Calculated properties

HSE06 predicts that RuInGa$_{2}$ (Pmn2$_{1}$, No. 31) has a calculated band gap of 0.71 eV.
HSE06 predicts that Y$_{2}$MgHf$_{6}$O$_{16}$ (R$\bar{3}$, No. 148) has a calculated band gap of 5.91 eV.